DFT results

compound & symmetry & functional & result \\
\hline
Cu$_2$CeSi(131) surface & Cmcm, no. 63 & r2SCAN & adsorption energy of whole CO2 in r2SCAN -2.02 eV \\
Sn$_2$SrBr$_6$ & C2/m, no. 12 & DD-RSH-CAM & theoretical band gap by DD-RSH-CAM 4.25 eV \\
Ga$_2$BaO$_3$S(100) surface & Imm2, no. 44 & r2SCAN & surface energy 0.92 J/m2 \\
Ru$_2$Sr$_2$O$_7$ & Fd$\bar{3}$m, no. 227 & r2SCAN & largest atomic moment 1.43 μB; magnetisation 0.01 T; size of the spin polarisation at Fermi level 61 %; lead of parallel spins over the best other order -93 meV per magnetic atom \\
Ti$_2$CN & R$\bar{3}$m, no. 166 & r2SCAN & elongation of the equilibrium shape 1; flatness of the equilibrium shape 1; share of the equilibrium shape on its main form of face 100 %; mean surface energy of the equilibrium shape 1.571 J/m²; formation energy of a 5 nm particle -1.356 eV per atom; sphericity of the equilibrium shape 0.81 \\
stannite-type ZnCu$_2$SiTe$_4$ & - & HSEsol & energy of formation -0.29 eV/atom \\
Al$_4$GeC$_4$ & P6$_3$mc, no. 186 & r²SCAN+rVV10 & volume 11.5 Å³/atom \\
TiGeSi(010) surface & Cmcm, no. 63 & RPBE & adsorption energy of H by RPBE 0.13 eV; adsorption energy of N by RPBE 0.21 eV; adsorption energy of H less that of N by RPBE -0.079 eV \\
Al$_2$Ti$_5$C$_2$N & R$\bar{3}$m, no. 166 & r2SCAN & volume 12.9 Å³/atom \\
Ca5B3N6 & Im-3m & r2SCAN & density 2.66 g/cm³; energy above competing phases 41 meV/atom; cohesive energy 5.39 eV/atom; states at Fermi level 0.38 per eV per atom \\
NiIr7 & Fm-3m & r2SCAN & theoretical band gap 0.00 eV \\
Ag$_4$In$_3$SbSe$_8$O$_{32}$(20$\bar{1}$) surface & C2/m, no. 12 & r2SCAN & surface energy 0.32 J/m2 \\